First-principles data

BN [F-43m], Cr in an interstitial position by DD-RSH-CAM (remark: a lower state may be missing; this method missed its lab check on levels) → emission linewidth at 300 K for hole capture by the 0 charge state 0.72 eV
ceria (CeO2) [Fm-3m], As on Ce's site by DD-RSH-CAM (remark: this method missed its lab check on levels) → emission linewidth at 300 K for hole capture by the 0 charge state 0.66 eV
zinc-blende AlAs [F-43m], C on Al's site by DD-RSH-CAM (remark: this method missed its lab check on levels) → emission linewidth at 300 K for hole capture by the 0 charge state 0.27 eV
corundum (Al2O3), Na in an interstitial position by DD-RSH-CAM (remark: a lower state may be missing; this method missed its lab check on levels) → emission linewidth at 300 K for hole capture by the 0 charge state 1.04 eV